Simulation summary

With r²SCAN+DMFT at 600 K with a fixed double counting, paramagnetic, we obtain for LiNbMnAl (space group F-43m, No. 216) (double counting: fixed, bands: r2scan, kelvin: 600) a paramagnet's gap by DMFT of 0.0 eV, a paramagnet's largest lasting local moment along one axis by DMFT of 0.70 μB and a largest instantaneous local moment along one axis by DMFT of 2.00 μB.
Calculations on NiPd3Au7 (space group Cm, No. 8) (u: 7.2, double counting: fixed, bands: r2scan, kelvin: 600) with r²SCAN+DMFT at 600 K with U = 7.2 eV and a fixed double counting, paramagnetic yield a paramagnet's gap by DMFT of 0.0 eV, a paramagnet's largest lasting local moment along one axis by DMFT of 0.60 μB and a largest instantaneous local moment along one axis by DMFT of 1.00 μB.